DFT results

| compound | symmetry | case | theory | remark | formation energy [eV] |
|---|---|---|---|---|---|
| orthorhombic GaBP₂ | Pmc2₁, orthorhombic | neutral B antisite on the Ga site (B_Ga), 32-atom host supercell, chemical potentials taken from the elemental phases | HSE06 | doubtful: it includes the strain energy of another functional's geometry | 0.59 |
| monoclinic LaKSiSe₄ | P2₁, monoclinic | neutral Se vacancy (V_Se) (site 2 of 4), 28-atom host supercell, chemical potentials taken from the elemental phases | PBEsol | - | 2.28 |
| orthorhombic TiAg₂K₂S₄ | C222, orthorhombic | neutral O interstitial defect (Oᵢ), 36-atom host supercell, chemical potentials taken from the elemental phases | SevenNet-0 (machine-learned potential) | - | -0.78 |
| monoclinic GaIn₅P₆ | Cm, monoclinic | neutral In vacancy (V_In) (site 3 of 5), 36-atom host supercell, chemical potentials taken from the elemental phases | HSE06 | doubtful: it includes the strain energy of another functional's geometry | 5.48 |
| rhombohedral Sn₃GeSi₁₀ | R3m, rhombohedral | neutral Si vacancy (V_Si) (site 7 of 10), 42-atom host supercell, chemical potentials taken from the elemental phases | PET-OMat-S (machine-learned potential) | doubtful: a label or description may not fit the structure that was computed | 0.91 |
| Pt3Pd3Zn | P63/m | neutral Pt-on-Zn antisite, 28-atom cell, from the pure elements | PBEsol | - | 1.18 |
| orthorhombic GaCu₃La₂ | Fmmm, orthorhombic | neutral La antisite on the Ga site (La_Ga), 36-atom host supercell, chemical potentials taken from the elemental phases | LDA | doubtful: it includes the strain energy of another functional's geometry | 1.63 |
| orthorhombic Co₆Fe₅Si | Immm, orthorhombic | neutral Fe vacancy (V_Fe) (site 2 of 3), 24-atom host supercell, chemical potentials taken from the elemental phases | WC | doubtful: it includes the strain energy of another functional's geometry | 1.91 |